{"formula": "NaAgGaF6", "sg": "P42nm", "xc": "r²SCAN shifted to the HSE06 gap", "real part of the refractive index at 589 nm with the electric field perpendicular to c": 1.70, "nc(589 nm)": 1.57}
{"formula": "calciborite (CaB2O4)", "sg": "Pccn", "xc": "r²SCAN shifted to the HSE06 gap", "index of refraction along a at a wavelength of 589 nm": 1.66, "b-axis refractive index at 589 nm": 1.62, "nc(589 nm)": 1.67}
{"formula": "rhombohedral InTl2SbCl6", "sg": "R3, rhombohedral", "xc": "r²SCAN+rVV10 shifted to the HSE06 gap", "real part of the refractive index at 589 nm with the electric field perpendicular to c": 2.36, "nc(589 nm)": 2.37}
{"formula": "trigonal rubidium iridium cadmium hydride RbIrCdH6", "sg": "P312, trigonal", "xc": "r²SCAN shifted to the HSE06 gap + spin-orbit coupling", "real part of the refractive index at 589 nm with the electric field perpendicular to c": 2.01, "nc(589 nm)": 1.84}
{"formula": "orthorhombic Bi3BO6", "sg": "Pnma, orthorhombic", "xc": "r²SCAN shifted to the HSE06 gap", "index of refraction along a at a wavelength of 589 nm": 2.36, "b-axis refractive index at 589 nm": 2.44, "nc(589 nm)": 2.35}
{"formula": "C14H9ClN2", "sg": "P21", "xc": "r²SCAN+rVV10 shifted to the HSE06 gap", "refractive index n for 589 nm light polarised at 36° to the c axis": 2.00, "b-axis refractive index at 589 nm": 2.15, "real part of the refractive index at 589 nm with the electric field 50° off the a axis": 2.16}
{"formula": "triclinic C15H13Cl2NO2", "sg": "P-1, triclinic", "xc": "r²SCAN+rVV10 shifted to the HSE06 gap", "real part of the refractive index at 589 nm with the electric field 33° off the a axis": 1.69, "refractive index at 589 nm for light polarized at 3° to b": 1.88, "refractive index n for 589 nm light polarised at 53° to the c axis": 1.98}
{"formula": "triclinic thallium niobium sulfide Tl4Nb2S11", "sg": "P-1, triclinic", "xc": "r²SCAN+rVV10 shifted to the HSE06 gap", "real part of the refractive index at 589 nm with the electric field 43° off the a axis": 3.19, "refractive index n for 589 nm light polarised at 49° to the c axis": 3.33, "refractive index at 589 nm for light polarized in a second direction, also 49° from c": 3.53}